formula & system & method & remark & harmonic wavenumber [cm-1] \\
\hline
amorphous SiO$_2$ slab bearing 4.1 OH per square nanometer of surface & band of the scissor of SiH2 bonded to I and O (one mode per cell) at the reacting site after the step O-H* + SiH2I2 → O-SiH2I* + HI, A$_{cell}$ = 1.5 nm² & r2SCAN+rVV10 & such values missed their lab check in r2SCAN+rVV10; one small patch, and a learned potential made the glass; the product may have lower forms & 962 \\
Si(001)-(2×1) surface covered with adsorbed hydrogen & band of the Si-H stretch of SiH2 bonded to two Si (the higher in wavenumber of 2 such; one mode per cell) at the reacting site before the step H* + H* → H2(g) (with one atom from each of two neighbouring top atoms that aren't dimerised (SiH-H and GeH-H); each site atom also has an outer H), A$_{cell}$ = 2.4 nm² & DFT (PBEsol) & - & 2120 \\